The reaction O-H* + ZnEt2 → O-ZnEt* + C2H6 (ZnEt2 = diethylzinc) at a full inhibitor layer of (dimethylamino)trimethylsilane (bound by SiMe3(NMe2) + H* → SiC3H9* + C2H7N; 2.5 per nm²), less one molecule per cell, on amorphous HfO2 with 6.7 OH per 100 Å² of surface (1.19 nm² cell) was studied in r2SCAN+rVV10 (remark: one patch of a glass that a learned potential made), where its Bader charge of the reacting O atom at the transition state equals -1.33 e, its Bader charge of the reacting H atom at the transition state equals 0.45 e, its Bader charge of the reacting Zn atom at the transition state equals 0.97 e and its Bader charge of the reacting C atom at the transition state equals -0.38 e.
MoCl5 adsorbed on F-terminated TiN(111) (a full F monolayer on the sites of the next N layer) (0.93 nm² cell) was studied in transition-state theory on rev-vdW-DF2//r2SCAN+rVV10 (remark: not checked against measurements), where its activation energy of non-dissociative desorption at 250 °C (Arrhenius) equals 0.45 eV, its log10 of the molecular desorption rate constant in s⁻¹ at 150 °C equals 11.6 and its log10 of the molecular desorption rate constant in s⁻¹ at 250 °C equals 12.6.
Within transition-state theory on rev-vdW-DF2//r2SCAN+rVV10, the reaction O-H* + MoCl5 → O-MoCl4* + HCl at a full inhibitor layer of benzoic acid (bound by PhCOOH + OH* → C7H5O2* + H2O; 3.4 per nm²) on amorphous SiO2 with 4.1 OH per nm² (1.45 nm² cell, gas at 10 Pa) (remark: not checked against measurements; a higher saddle may lie on the way; one patch of a glass that a learned potential made; the slab has a lower form; with estimated vibrations) is found to have a log10 of the rate constant from the adsorbed state in s⁻¹ at 400 °C of -10.3.